Simulation summary

Nb0.524Mo1.476C (space group P-31m), disordered solid solution by r2SCAN => mean first-shell distance R for Mo–C pairs 2.12 Å, mean first-shell distance R for Nb–C pairs 2.16 Å
Au0.25W0.75 (space group Im-3m), disordered solid solution by r2SCAN => average W–W nearest-neighbor distance 2.73 Å, mean first-shell distance R for W–Au pairs 2.81 Å, average Au–Au nearest-neighbor distance 2.81 Å
Ta0.75W0.25 (space group Im-3m), random alloy by r2SCAN => average Ta–Ta nearest-neighbor distance 2.85 Å, mean first-shell distance R for Ta–W pairs 2.81 Å, average W–W nearest-neighbor distance 2.77 Å
Ga0.891Al0.109As (space group F-43m), random alloy by r2SCAN => mean first-shell distance R for Ga–As pairs 2.45 Å, mean first-shell distance R for Al–As pairs 2.45 Å
Sr0.762Ca2.238SnO (space group Pm-3m), random alloy by r²SCAN+rVV10 => mean first-shell distance R for Sr–O pairs 2.52 Å, mean first-shell distance R for Ca–O pairs 2.42 Å
Au0.508Ir0.492 (space group Fm-3m), disordered solid solution by r2SCAN => average Ir–Ir nearest-neighbor distance 2.74 Å, mean first-shell distance R for Ir–Au pairs 2.86 Å, average Au–Au nearest-neighbor distance 2.83 Å
Cu3As0.125Sb0.875Se4 (space group I-42m), disordered solid solution by r2SCAN => mean first-shell distance R for As–Se pairs 2.48 Å, mean first-shell distance R for Sb–Se pairs 2.61 Å
Hf2Ge0.75Ga0.25 (space group I4/mcm), disordered solid solution by r2SCAN => mean first-shell distance R for Hf–Ge pairs 2.83 Å, mean first-shell distance R for Hf–Ga pairs 2.84 Å, average Ge–Ge nearest-neighbor distance 2.65 Å, mean first-shell distance R for Ge–Ga pairs 2.62 Å, average Ga–Ga nearest-neighbor distance 2.59 Å